Computed values

| crystal | symmetry | functional | separation of the closest pair of atoms [Å] |
|---|---|---|---|
| ScAu8Ga2 | C2/m | PBEsol | 2.703 |
| Ga₅P₄Sb | Cm | HSE06 | 2.359 |